Simulation summary

Calculations on Zr$_{2}$TiS$_{2}$Se$_{4}$ [P3m1] with r²SCAN+D3(BJ) yield a calculated band gap of 0.26 eV.

Calculations on Hg$_{4}$Zn$_{4}$S$_{7}$Se [P3m1] with MN15 yield a calculated band gap of 2.08 eV.